Calculated properties

CdTa2Mo (P4/mmm, no. 123) by HSE06 → theoretical band gap 0.00 eV
coesite (silicon(IV) oxide), under biaxial strain of +1.6% in the (010) plane by Vashishta (force field) → energy relative to the unstrained cell 1.773 meV/atom, mean in-plane stress, positive in tension 1.476 GPa
Ba2Ag4In3Ga (P-4m2, no. 115), -1% uniaxial deformation along [110] by r2SCAN → density of states within about 0.2 eV of the Fermi level 0.640 states/eV per atom, energy relative to the unstrained cell 0.182 meV/atom, uniaxial stress, positive in tension -0.232 GPa
NbMo3S7Se (P3m1, no. 156) by LDA → density of states within about 0.4 eV of the Fermi level 0.208 states/eV per atom
NpCuSbO (P4/nmm, no. 129) by LDA → density of states within about 0.2 eV of the Fermi level 1.448 states/eV per atom, spin polarisation near the Fermi level 88.10 %, largest spin moment on one atom 2.827 μB
orthorhombic potassium metaniobate by HSE06 (remark: doubtful) → hole mass (harmonic mean over directions) 1.532 m_e
C6H16Al2Cl4N2 (P-1, no. 2) by r²SCAN+D3(BJ) → volume 11.2 Å³/atom
Hf2NbS5Te (Cm, no. 8) by r²SCAN+D3(BJ) → volume 22.7 Å³/atom
dibromogermane (C2/m, no. 12) by rVV10 → theoretical band gap 2.30 eV
CIN (Pmmn, no. 59) by vdW-DF3-opt1 → volume 25.0 Å³/atom
CeAg3Bi2 (P-3m1, no. 164) by SevenNet-0 (machine-learned potential) → elastic constant C11 76.78 GPa, elastic constant C12 52.08 GPa, elastic constant C13 37.66 GPa, elastic constant C33 38.24 GPa, elastic constant C44 -6.95 GPa
IrCo2NiAl4 (R-3m) by PBEsol → density of states within about 0.2 eV of the Fermi level 0.435 states/eV per atom, spin polarisation near the Fermi level 6.76 %, largest spin moment on one atom 0.485 μB